Within Stillinger-Weber (force field), Hg2 Se1 Te1 [#121] is found to have a total energy minus that of the P-4m2 configuration in which 33% of pairs are unlike of -1.133 meV atom⁻¹.